First-principles data

Task: estimate the r2SCAN+rVV10 result for BaGdAuTe3 in Cmcm.
Answer: electron band mass 0.68 m0

Task: estimate the DFT (r2SCAN) result for RbSbTeO₆ in #149.
Answer: electron band mass 0.54 m0

Task: estimate the DFT (r2SCAN) result for SrRuP₂O₈ in #12.
Answer: electron band mass 9.10 m0

Q: What does r2SCAN+U give for V₃SrO₈ in #12?
A: The electron band mass is 1.90 m0.

Q: What does DFT (r2SCAN) give for IrNd₂LiO₆ in #14?
A: The electron band mass is 4.80 m0.

Q: What does r2SCAN+U+rVV10 give for CrTl₂LiCl₆ in #164?
A: The electron band mass is 3.60 m0.

Task: estimate the DFT (r2SCAN) result for Gd₂OSe₂ in #62.
Answer: electron band mass 0.70 m0

Task: estimate the r2SCAN+rVV10 result for BaLi₃Sb₂ in #12.
Answer: electron band mass 0.49 m0

Q: What does r2SCAN+rVV10 give for IrBaLi₂Cl₈ in #2?
A: The electron band mass is 9.10 m0.

Task: estimate the DFT (r2SCAN) result for C-type Pm₂O₃.
Answer: electron band mass 0.56 m0

Task: estimate the DFT (r2SCAN) result for Ta₄InBi₃O₁₆ in #1.
Answer: electron band mass 2.10 m0

Q: What does r2SCAN+rVV10 give for UY₃Cs₄Te₈ in #166?
A: The electron band mass is 0.48 m0.